Mg_4 cluster on H-terminated 4H-SiC(0001) (one H per top-layer Si atom), minimum-energy configuration found, non-reacted with the surface by r²SCAN+rVV10 (remark: this method missed its lab check; a larger cell may hold a lower, longer shape) → island binding energy per atom with respect to well-separated adatoms (> 0 if bound) 0.42 eV, ΔE for detaching one adatom to infinite separation on the surface 0.96 eV, E_form per atom (vs. bulk metal) 1.30 eV, binding energy per atom relative to free atoms (positive = bound) 0.52 eV, reaction energy for dissociation into adsorbed fragments of 2 and 2 atoms 1.34 eV